Q: What does r2SCAN+U+rVV10 give for Mn3F8·12H2O in P-1, no. 2?
A: The elastic stiffness constant C45 is -1.4 GPa, the elastic stiffness constant C46 is 0.8 GPa and the elastic stiffness constant C56 is 0.7 GPa.